According to r²SCAN+U, NaBaCrF6 (P312) has a mean Bader effective charge Q_B of Na of 0.90 e, a mean Bader effective charge Q_B of Ba of 1.77 e, a mean Bader effective charge Q_B of Cr of 2.06 e and a mean Bader effective charge Q_B of F of -0.79 e.

At the DFT (r2SCAN) level, La2Rh3PdIn2 (P3m1) shows a K_0 of 79 GPa.